Calculated properties

Within HSE06 + spin-orbit coupling, electrons in Sr6TeSe5 [C2/m] is found to have a Seebeck coefficient (1e+18 cm⁻³ doping, 300 K) of -486 uV/K, a Seebeck coefficient (1e+19 cm⁻³ doping, 300 K) of -290 uV/K, a Seebeck coefficient (1e+20 cm⁻³ doping, 300 K) of -117 uV/K and a Seebeck coefficient (1e+21 cm⁻³ doping, 300 K) of -26 uV/K.
Hole carriers in copper indium aluminum sulfide Cu2InAlS4 [I-42m, #121] was studied in HSE06 + spin-orbit coupling, where its Seebeck coefficient (1e+18 cm⁻³ doping, 300 K) equals 570 uV/K, its Seebeck coefficient (1e+19 cm⁻³ doping, 300 K) equals 374 uV/K, its Seebeck coefficient (1e+20 cm⁻³ doping, 300 K) equals 195 uV/K and its Seebeck coefficient (1e+21 cm⁻³ doping, 300 K) equals 79 uV/K.
Holes in perovskite SrTaO2N [I4/mcm] was studied in HSE06 + spin-orbit coupling, where its Seebeck coefficient (1e+18 cm⁻³ doping, 300 K) equals 486 uV/K, its Seebeck coefficient (1e+19 cm⁻³ doping, 300 K) equals 292 uV/K, its Seebeck coefficient (1e+20 cm⁻³ doping, 300 K) equals 125 uV/K and its Seebeck coefficient (1e+21 cm⁻³ doping, 300 K) equals 54 uV/K.
Within HSE06 + spin-orbit coupling, hole carriers in ordered Mg0.75Zn0.25O [P4/mmm, #123] is found to have a Seebeck coefficient (1e+18 cm⁻³ doping, 300 K) of 607 uV/K, a Seebeck coefficient (1e+19 cm⁻³ doping, 300 K) of 409 uV/K, a Seebeck coefficient (1e+20 cm⁻³ doping, 300 K) of 211 uV/K and a Seebeck coefficient (1e+21 cm⁻³ doping, 300 K) of 42 uV/K.
Electrons in the conduction band of sodium diselenide [P63/mmc, #194] was studied in r2SCAN + spin-orbit coupling (remark: The undoped crystal's own electrons and holes change the coefficient by 10 μV/K or more up to 10¹⁸ per cm³ at 900 K, and the second set's often at heavier doping and lower temperature too. Those values hang on the gap, and on giving electrons and holes the same relaxation time. r2SCAN usually makes a gap too narrow. HSE06 gives these bands a gap of 1.27 eV), where its Seebeck coefficient (1e+18 cm⁻³ doping, 300 K) equals -358 uV/K, its Seebeck coefficient (1e+19 cm⁻³ doping, 300 K) equals -173 uV/K and its Seebeck coefficient (1e+20 cm⁻³ doping, 300 K) equals -58 uV/K.
Within HSE06 + spin-orbit coupling, holes in NaAu(SO4)2 [P21/c] (remark: The holes are so heavy that they may hop rather than move in bands, which the calculation assumes) is found to have a Seebeck coefficient (1e+18 cm⁻³ doping, 300 K) of 733 uV/K, a Seebeck coefficient (1e+19 cm⁻³ doping, 300 K) of 535 uV/K, a Seebeck coefficient (1e+20 cm⁻³ doping, 300 K) of 340 uV/K and a Seebeck coefficient (1e+21 cm⁻³ doping, 300 K) of 158 uV/K.
Holes in YSnF7 [P21/c] was studied in r2SCAN + spin-orbit coupling (remark: The holes are so heavy that they may hop rather than move in bands, which the calculation assumes), where its Seebeck coefficient (1e+18 cm⁻³ doping, 300 K) equals 779 uV/K, its Seebeck coefficient (1e+19 cm⁻³ doping, 300 K) equals 581 uV/K, its Seebeck coefficient (1e+20 cm⁻³ doping, 300 K) equals 382 uV/K and its Seebeck coefficient (1e+21 cm⁻³ doping, 300 K) equals 182 uV/K.
Hole carriers in SrIn2Se2S2 [Cccm, #66] was studied in r2SCAN + spin-orbit coupling, where its Seebeck coefficient (1e+18 cm⁻³ doping, 300 K) equals 589 uV/K, its Seebeck coefficient (1e+19 cm⁻³ doping, 300 K) equals 392 uV/K, its Seebeck coefficient (1e+20 cm⁻³ doping, 300 K) equals 204 uV/K and its Seebeck coefficient (1e+21 cm⁻³ doping, 300 K) equals 66 uV/K.
Hole carriers in PZT 50/50 [Cm, #8] was studied in r2SCAN + spin-orbit coupling, where its Seebeck coefficient (1e+18 cm⁻³ doping, 300 K) equals 451 uV/K, its Seebeck coefficient (1e+19 cm⁻³ doping, 300 K) equals 256 uV/K, its Seebeck coefficient (1e+20 cm⁻³ doping, 300 K) equals 97 uV/K and its Seebeck coefficient (1e+21 cm⁻³ doping, 300 K) equals 61 uV/K.
Within HSE06 + spin-orbit coupling, electrons in the conduction band of rubidium hexafluorozirconate [P-3m1, #164] (remark: The electrons are so heavy that they may hop rather than move in bands, which the calculation assumes) is found to have a Seebeck coefficient (1e+18 cm⁻³ doping, 300 K) of -702 uV/K, a Seebeck coefficient (1e+19 cm⁻³ doping, 300 K) of -505 uV/K, a Seebeck coefficient (1e+20 cm⁻³ doping, 300 K) of -312 uV/K and a Seebeck coefficient (1e+21 cm⁻³ doping, 300 K) of -150 uV/K.
Electrons in the conduction band of Cu2CdSiTe2Se2 [Fmm2, #42] was studied in r2SCAN + spin-orbit coupling (remark: The undoped crystal's own electrons and holes change the coefficient by 10 μV/K or more up to 10¹⁹ per cm³ at 900 K, and the second set's often at heavier doping and lower temperature too. Those values hang on the gap, and on giving electrons and holes the same relaxation time. r2SCAN usually makes a gap too narrow. HSE06 gives these bands a gap of 1.08 eV), where its Seebeck coefficient (1e+18 cm⁻³ doping, 300 K) equals -302 uV/K, its Seebeck coefficient (1e+19 cm⁻³ doping, 300 K) equals -144 uV/K and its Seebeck coefficient (1e+20 cm⁻³ doping, 300 K) equals -47 uV/K.
Electrons in the conduction band of CuC4ONH7Cl [C2/m, #12] was studied in r2SCAN + spin-orbit coupling, where its Seebeck coefficient (1e+18 cm⁻³ doping, 300 K) equals -675 uV/K, its Seebeck coefficient (1e+19 cm⁻³ doping, 300 K) equals -477 uV/K, its Seebeck coefficient (1e+20 cm⁻³ doping, 300 K) equals -282 uV/K and its Seebeck coefficient (1e+21 cm⁻³ doping, 300 K) equals -109 uV/K.
Holes in M-YTaO4 [C2/c] was studied in HSE06 + spin-orbit coupling, where its Seebeck coefficient (1e+18 cm⁻³ doping, 300 K) equals 618 uV/K, its Seebeck coefficient (1e+19 cm⁻³ doping, 300 K) equals 420 uV/K, its Seebeck coefficient (1e+20 cm⁻³ doping, 300 K) equals 230 uV/K and its Seebeck coefficient (1e+21 cm⁻³ doping, 300 K) equals 89 uV/K.
Within r2SCAN + spin-orbit coupling, hole carriers in half-Heusler DyNiSb (remark: The undoped crystal's own electrons and holes change the coefficient by 10 μV/K or more up to 10¹⁹ per cm³ at 600 K and up to 10²⁰ at 900 K, and the second set's often at heavier doping and lower temperature too. Those values hang on the gap, and on giving electrons and holes the same relaxation time. In the DFT code and without spin-orbit coupling, HSE06 gives these bands a gap of 0.45 eV) is found to have a Seebeck coefficient (1e+18 cm⁻³ doping, 300 K) of 478 uV/K, a Seebeck coefficient (1e+19 cm⁻³ doping, 300 K) of 285 uV/K, a Seebeck coefficient (1e+20 cm⁻³ doping, 300 K) of 121 uV/K and a Seebeck coefficient (1e+21 cm⁻³ doping, 300 K) of 33 uV/K.
Within HSE06 + spin-orbit coupling, electrons in the conduction band of Bi2Sb2S3 [R-3m, #166] is found to have a Seebeck coefficient (1e+18 cm⁻³ doping, 300 K) of -353 uV/K, a Seebeck coefficient (1e+19 cm⁻³ doping, 300 K) of -203 uV/K, a Seebeck coefficient (1e+20 cm⁻³ doping, 300 K) of -92 uV/K and a Seebeck coefficient (1e+21 cm⁻³ doping, 300 K) of -43 uV/K.
Holes in scheelite-type AgTcO4 [I41/a] was studied in r2SCAN + spin-orbit coupling, where its Seebeck coefficient (1e+18 cm⁻³ doping, 300 K) equals 780 uV/K, its Seebeck coefficient (1e+19 cm⁻³ doping, 300 K) equals 582 uV/K, its Seebeck coefficient (1e+20 cm⁻³ doping, 300 K) equals 384 uV/K and its Seebeck coefficient (1e+21 cm⁻³ doping, 300 K) equals 188 uV/K.